Simulation summary

compound; case; functional; σ_n at ε = 0% [GPa]; σ_n at ε = 3% [GPa]; σ_n at ε = 6% [GPa]; σ_n at ε = 9% [GPa]; σ_n at ε = 12% [GPa]; σ_n at ε = 15% [GPa]
W segregated to a substitutional site at the Σ5 (310)[001] STGB in fcc Cu; one W atom per 0.20 nm² of boundary, pulled along its normal at 0 K with the lateral lattice held, 40-site bicrystal 3.6 Å across at its narrowest with boundaries 12 Å apart, strain counted from the clean bicrystal's length, tension positive; DFT (r2SCAN); 0.0; 5.6; 10.4; 14.2; 17.3; 19.7